First-principles data

Q: What does DFT (r2SCAN) give for AlAu2Mg3 [Immm, #71]?
A: The volume is 19.1 Å³ per atom.

Q: What does DFT (r2SCAN) give for Rh4Ba2Ge5 [Cmcm, #63]?
A: The nearest neighbours (Rh–Ge) is 2.38 Å and the nearest neighbours (Ba–Ge) is 3.36 Å.

Q: What does r²SCAN+rVV10 give for C12H6O3 [C2/c, #15]?
A: The mean Bader basin volume (C) is 9.9 Å³, the mean Bader basin volume (H) is 6.2 Å³ and the mean Bader basin volume (O) is 14.5 Å³.

Q: What does DFT (r2SCAN) give for Ti6GeSi2 [P-62m, #189]?
A: The interband ε2 (3 eV) is 17 and the interband ε2 (5 eV) is 8.4.

Q: What does r²SCAN+U shifted to the HSE06 gap give for W2CoYO8 [P2, #3]?
A: The refractive index at 589 nm (along b) is 2.06, the refractive index at 589 nm (at 11° from a) is 2.28 and the refractive index at 589 nm (at 16° from c) is 2.47.

Task: estimate the r²SCAN+U result for Co3La2BaO9 [P-3, #147].
Answer: nearest neighbours (Co–O) 1.93 Å, nearest neighbours (La–O) 2.56 Å and nearest neighbours (Ba–O) 2.74 Å

Task: estimate the hybrid DFT (HSE06) result for PdRhCo [P3m1, #156].
Answer: theoretical band gap 0.00 eV

Task: estimate the hybrid DFT (HSE06) result for hexagonal RbZnF3 [P63/mmc].
Answer: theoretical band gap 6.74 eV